crystal  case  theory  remark  result
GaN  Cd<sub>Ga</sub>–Al<sub>Ga</sub> center, charge 0, spin 1/2, about Cs symmetry, nucleus: N with 3 Ga at 1.90 to 1.92 Å and 1 Cd at 2.14 Å, 3.55 Å from the atom with the most spin, mean of 2 alike  DD-PBE0 on HSE06 geometries  -  a<sub>iso</sub>(¹⁴N) 1.46 MHz; ¹⁴N dipolar HFCC A<sub>dip</sub> (A∥ = A<sub>iso</sub> + 2A_dip) 3.03 MHz; ¹⁴N quadrupole coupling constant e²qQ/h -0.73 MHz; atomic spin population (Voronoi partitioning) 0.055 electrons
N vacancy near the interface of SiO<sub>2</sub> on polar Al<sub>0.25</sub>Ga<sub>0.75</sub>N surfaces  Al<sub>0.25</sub>Ga<sub>0.75</sub>N side of interface 2, the N-face (000-1) of Al<sub>0.25</sub>Ga<sub>0.75</sub>N facing SiO<sub>2</sub>, 5.9 Å in, 2 Al and 2 Ga neighbours  HSE06 hybrid DFT  one site in one model  total spin moment in charge state -1 0.00 μB; d<sub>min</sub>(Al-Ga) across the vacancy, q = -1 2.68 angstrom
interstitial O near the Si<sub>2</sub>N<sub>2</sub>O/Si(001) interface  on the a-Si<sub>2</sub>N<sub>2</sub>O side, 4.4 Å from interface 1, bonds to Si: 2 at charge 0, 3 at charge -2  TASK  one site in one model; shallow levels aren't counted; includes a wider rearrangement of the stack  charge state stable for all Fermi levels in the Si band gap 0.00 e
hydroxylated α-phase Al<sub>2</sub>O<sub>3</sub>(0001) at 15.3 bridging OH per nm²  reaction O-H* + Zr(MeCp)2Me(OMe) → O-Zr(MeCp)2(OMe)* + CH4 (first ligand exchange), calculated in a cell of 1.37 square nanometers  rev-vdW-DF2//r²SCAN+rVV10  not checked against measurements  ΔE<sub>ads</sub> of the pre-reaction complex (negative when bound) -0.89 eV; reaction energy from separated reactants to separated products -1.68 eV; reaction energy ΔE from non-interacting reactants to adsorbed products, desorption not included -1.91 eV; energy of desorption of the volatile reaction product 0.24 eV
α-cristobalite SiO2(101) with 2.4 OSiMe3 and 2.4 OH per nm²  band of the umbrella of CH3 bonded to Si (the higher in wavenumber of 2 such; 2 modes per cell) at the reacting site after the step O-H* + HfCl4 → O-HfCl3* + HCl, 1.6 nm² cell  DFT (PBEsol)  not checked against measurements; one of several forms of this termination; the product may have lower forms  I<sub>IR</sub> per cell (E ⊥ surface) 13 km/mol
amorphous indium gallium zinc oxide with an atomic ratio of In:Ga:Zn = 1:3:6  O atom (bonded to 2 Ga and 1 Zn at 1.84 to 1.97 Å), defect-free quenched configuration #7  r2SCAN meta-GGA  such values missed their lab check; a learned potential made the glass  nuclear quadrupole coupling constant C_Q of ¹⁷O 5.32 MHz; quadrupolar asymmetry 0.50
β-Si3N4(0001) with 6.0 F and 6.0 NH per nm²  etch step (*N)SiF3 + H(g) → *N• + SiHF3(g) (H• breaking the last Si-N back bond, from the Si side; once the site has reacted with 2 HF), 1.50 nm² cell  r²SCAN+rVV10  one edge is a state of the slab's back  vacuum-referenced highest occupied eigenvalue of the slab prior to the step -6.38 eV; pre-reaction lowest unoccupied energy level of the slab with respect to vacuum -1.76 eV; position of the slab's highest occupied electronic level after the step and loss of any gaseous product (vacuum level set to zero) -6.18 eV
aqueous-phase attack of the HF<sub>2</sub>⁻ ion that cleaves the Si–N bond of Si(NH<sub>2</sub>)<sub>2</sub>(OH)-NHSiH<sub>3</sub> (a cluster representing silicon nitride)  with 1 more explicit water and 1 M etchant, adduct-forming associative path  ωB97M-V/C-PCM//B3LYP-D4  this method missed its lab check; with so few waters the separated reactants lie too high, so the etchant seems too reactive  Gibbs energy of the third reaction intermediate (adduct) minus the summed Gibbs energies of the individual reactants at 25 °C 61.9 kJ mol⁻¹; ΔG‡ of TS4 (Si–N bond scission) measured from the separated reactants at 25 °C 63.9 kJ mol⁻¹; free energy of the product complex with respect to the isolated reactants at 25 °C -24.8 kJ mol⁻¹